| compound | system | theory | number of vacant Al sites left | number of vacant F sites left | number of atoms left out of place (interstitial, shifted or on another element's site) | number of atoms that took a like atom's site | final distance of the struck atom from its site [Å] |
|---|---|---|---|---|---|---|---|
| aluminium trifluoride | lattice Al atom given an initial recoil energy, α-AlF3, PKA with 6 F neighbours, 176-atom cell, T = 0 K, launched ~3° off [0001], 52° off the nearest bond, impact parameter 1.4 Å with the F atom 1.1 Å ahead, one run, PKA energy 9.09 eV | r²SCAN molecular dynamics | 1 | 0.00 | 1 | 0.00 | 1.9 |